[r2SCAN molecular dynamics] initially bare Si(100), with buckled dimers (p(2×2)), then modified (added HCl: 6.8 per nm²), recoil ejection of SiCl3 from the surface, kick along the outward normal to the group SiCl3 as a whole, which has 1 Si-Si bond to the surface and whose Si lies 1.03 Å below the highest atom, 1.18 nm² cell at 0 K, one trajectory after a recoil of 4.343 eV: rise of the SiCl3 (at 22.79 fs) = 0.55 Å, rise of the SiCl3 (at 44.79 fs) = 1.02 Å, rise of the SiCl3 (at 73.39 fs) = 1.52 Å, rise of the SiCl3 (at 112.99 fs) = 2.00 Å, rise of the SiCl3 (at 200.99 fs) = 2.50 Å